rev-vdW-DF2 predicts that AlCl2/Cu(111) has a shortest bond from adsorbate Al to surface Cu of 2.44 Å, a shortest bond from adsorbate Cl to surface Cu of 2.62 Å and a longest Al-Cl bond length within the adsorbate of 2.20 Å.